O diffusion along the coincident-site Cu(111)/TaN(0001) heterointerface (N-terminated, WC-type TaN) (4:3 coincidence cell, rotation angle 30°, TaN strained by -0.6% and -0.6%) was studied in DFT (PBEsol) (remark: the same calculation in r2SCAN missed its lab check; an idealized interface), where its substitutional O energy relative to the most stable O site there equals 0.00 eV and its E(O_i) − E(most stable O state there) equals 0.19 eV.
Within RPBE, O diffusion along the coincidence interface of Rh(111) with N-terminated wurtzite AlN(000-1) (4:3 coincidence cell, rotation angle 30°, AlN strained by -0.1% and -0.1%) (remark: the same calculation in r2SCAN missed its lab check; an idealized interface) is found to have a substitutional O energy relative to the most stable O site there of 0.00 eV.
O diffusion along the coherent interface of Cu(111) with two sheets of h-BN (matched at 1:1 surface cells, rotated by 0°, BN strained by 0.7% and 0.7%) was studied in RPBE+D4 (remark: the same calculation in r2SCAN missed its lab check; an idealized interface), where its substitutional O energy relative to the most stable O site there equals 1.29 eV and its E(O_i) − E(most stable O state there) equals 0.00 eV.